DFT results

We ran r2SCAN+rVV10 on r2SCAN geometries on cleavage along a (111) plane doped with Al at Co sites in cobalt disilicide (space group Fm$\bar{3}$m) (fluorite-type structure, 2.05 Al per nm² or 1 per 4 primitive cells of the plane, neutral cell, cut between atomic planes 1.53 Å apart, with Si outermost on both sides) (remark: not checked against measurements) and found that its change in the rigid work of separation per Al atom (from the pure crystal's) is -0.73 eV, its peak traction (in rigid separation, estimated at r2SCAN's peak opening) is 30.6 GPa and its relative change in the peak traction (from the pure crystal's, estimated at r2SCAN's peak opening) is -3.7 %.